ωB97M-V/SMD//B3LYP-D4 with no outer waters gives the aqueous [Cu(CH4N2S)(H2O)5]²⁺ ion (octahedral, doublet, ligand bound by 1 S; ligand, in any protonation state: thiourea) (remark: a structure keeps a stray imaginary mode) a Wiberg bond index (WBI) for Cu–S(ligand) of 0.41, a lowest Cu–OH2 Wiberg bond index of 0.06 and a maximum Cu–OH₂ Wiberg bond index of 0.17.